When W$_{\mathrm{i}}$ diffusion in C [Fd$\bar{3}$m] (path: the lowest for long-range travel, charge 0) is calculated with GGA-PBEsol, the diffusion barrier is 3.83 eV.
We ran GGA-PBEsol on v$_{\mathrm{Rh}}$-mediated Al$_{\mathrm{Rh}}$ diffusion in Rh [Fm$\bar{3}$m] (path: the lowest for long-range travel) and found that its diffusion barrier is 1.78 eV.
We ran RPBE on a missing Ti atom (v$_{\mathrm{Ti}}$) in TiSi [Pnma] (remark: the same calculation in r2SCAN missed its lab check on diffusion in compounds) and found that its migration barrier along the a axis is 3.29 eV, its sum of defect formation energy and migration barrier along a, stoichiometric crystal at 300 °C is 5.38 eV, its activation energy for migration along [010] is 2.84 eV, its total diffusion barrier along the b axis including defect formation, at stoichiometry and 300 °C is 4.94 eV, its migration energy along the c axis is 3.29 eV and its E$_a$ of diffusion along [001], formation energy included, stoichiometric material at 300 °C is 5.38 eV.
We ran RPBE on r2SCAN geometries on vacancy-mediated migration of Na in Ru [P6$_3$/mmc] (substituting for Ru, as a complex with a vacant Ru site) (remark: not checked against measurements) and found that its 3D migration barrier is 2.05 eV, its highest transition-state energy among the impurity hops, referenced to the ground-state impurity–vacancy complex is 0.38 eV and its solute–vacancy binding energy (positive = attractive) is 0.50 eV.